First-principles data

Within r2SCAN, HfPdHg2 (P4/mmm) is found to have a density of states within about 0.2 eV of the Fermi energy of 0.767 states/eV per atom.
TiMoN (I41md) (+2% uniaxial strain along [110], other dimensions held) was studied in PET-OMat-S (machine-learned potential), where its strain energy Es equals 4.913 meV per atom and its uniaxial stress σ (positive in tension) equals 6.320 GPa.